Ru2WAl [P4/mmm, no. 123] by r2SCAN → resistivity times mean free path along worst axis 46.3 ×10⁻¹⁶ Ω m²
TiW [Pmmn, no. 59] by r2SCAN → resistivity times mean free path along worst axis 19.5 ×10⁻¹⁶ Ω m²
YSc2 [Cm, no. 8] by r2SCAN → resistivity times mean free path along worst axis 27.3 ×10⁻¹⁶ Ω m², spin polarisation of current 17 %
ScPt5 [C2/m] by r2SCAN → resistivity times mean free path along worst axis 17.0 ×10⁻¹⁶ Ω m²
Au2HfAl [P63/mmc] by r2SCAN → resistivity times mean free path along worst axis 17.8 ×10⁻¹⁶ Ω m²